Computed values

| Crystal | Symmetry | Case | Method | Remark | Mean electron effective mass [m_e] | expt. |
|---|---|---|---|---|---|---|
| SrHfO3 | Pnma | - | PBEsol | - | 0.59 | - |
| Sr2LaTaO6 | Pmm2 | at 2 GPa | mBJ | - | 1.44 | - |
| W3MoO8 | Imm2, #44 | - | PBE | - | 0.63 | - |
| HgAlGaS4 | P2, #3 | +3% shear strain between [010] and [100] | PBEsol | - | 0.21 | - |
| SnGeSe2 | Cmc21 | - | SCAN | - | 0.22 | - |
| CuMnO2 | P-1, #2 | -1.5% uniaxial strain along [001] | PBE | - | 0.94 | - |
| BaSrZrTiO6 | Pmm2, #25 | +4.5% biaxial strain in the (001) plane | rSCAN | doubtful: the result may have an error that comes from the set-up or the analysis | 1.61 | - |
| Ruddlesden-Popper Sr2ZrO4 | I4/mmm | -1.5% biaxial strain in the (001) plane | r²SCAN | doubtful | 0.53 | - |
| Cs3YBr6 | Fm-3m, #225 | - | r²SCAN | - | 0.41 | - |
| Ge3SnZr2O9 | Cmmm, #65 | at 12 GPa | r²SCAN | - | 0.40 | - |
| zinc-blende gallium(III) phosphide | - | +2% uniaxial strain along [110], other dimensions held | PW91 | doubtful | 0.19 | unstrained GaP (F-43m): electron mass 0.34 m_e (300 K, optical) |
| Sn2F3I | Cmcm, #63 | - | LDA | doubtful | 0.57 | - |
| Ba3ZrTi2O9 | P4/mmm, #123 | +4.5% shear strain between [110] and [001] | r²SCAN | - | 0.71 | - |
| Y2HfGeO7 | Cm | at 5 GPa | PBE | - | 0.59 | - |
| Sn2O3H2 | R-3 | - | rev-vdW-DF2 | doubtful: the cells may differ in a second way, such as a distortion that only some of them made, so their differences needn't come from the stated change | 0.31 | - |
| 3R-molybdenum(IV) selenide | - | +0.75% biaxial strain in the (0001) plane | LDA | - | 0.56 | MoSe2 (P63/mmc): electron mass 0.8 m_e (monolayer) |
| Cu2AlGaO4 | Imm2, #44 | +0.5% biaxial strain in the (001) plane | PBEsol | - | 0.54 | - |
| CsRb3Se6 | Cm, #8 | -3% biaxial strain in the (001) plane | LDA | - | 0.51 | - |
| Pb2TiSnO6 | I4mm, #107 | - | PBEsol | - | 0.32 | - |
| titanium orthosilicate | F-43m, #216 | at 4 GPa | PBEsol | - | 3.37 | - |
| Be2C | Fm-3m | -0.75% uniaxial strain along [111] | TPSS | - | 0.29 | - |
| In6AlAs7 | I-4m2, #119 | on the lattice of In6AlP7 | LDA | - | 0.04 | - |
| NaBaZrBiO6 | P4/nmm, #129 | -0.5% uniaxial strain along [110] | PBE | - | 0.38 | - |
| Al2B3N4P | Imm2, #44 | +3.38% shear strain between [001] and [100] | PW91 | - | 0.52 | - |
| ScB5N6 | R32, #155 | at 0.5 GPa | PBE+D3(BJ) | - | 0.67 | - |
| GaAlO3 | R3c, #161 | -0.5% biaxial strain in the (0001) plane | PW91 | - | 0.35 | - |
| GeSnCl4 | C2/m, #12 | - | rev-vdW-DF2 | - | 0.56 | - |
| TaNb2AsO10 | Pm, #6 | at 2.5 GPa | RPBE | - | 0.99 | - |
| SnSiO4 | P21/c, #14 | +1.2% biaxial strain in the (001) plane | GLLB-SC | - | 0.35 | - |
| LaScInBiO6 | Pm, #6 | - | optB86b-vdW | doubtful | 1.41 | - |
| BaAl2ZrO6 | R32, #155 | at 3 GPa | PBE | - | 1.37 | - |
| Ga2AlN3 | P3m1 | - | LDA | - | 0.22 | - |